a Si dangling bond (backed by three N) with added F near the interface of Si3N4 on the polar faces of Al0.25Ga0.75N, 1.0 Å into the amorphous Si3N4 from interface 2, the N face, (000-1), of Al0.25Ga0.75N against Si3N4; HSE (remark: one site in one model; one charge is only metastable; the glass itself may hold the carrier; a lower structure may be missing; involves a charge at which the stack's own anions bond to each other; the carrier is trapped on other atoms nearby; this method missed its lab check); transition level above valence band of Al0.25Ga0.75N (+2/+1) 0.31 eV
V_N–F complex near the Al2O3/Al0.25Ga0.75N(0001) interface, 1.5 Å into the Al0.25Ga0.75N from interface 1, the Ga face, (0001), of Al0.25Ga0.75N against Al2O3; HSE (remark: one site in one model; a metastable level; this method missed its lab check); transition level above valence band of Al0.25Ga0.75N (+2/+1) 2.82 eV; transition level above valence band of Al0.25Ga0.75N (+1/0) 2.16 eV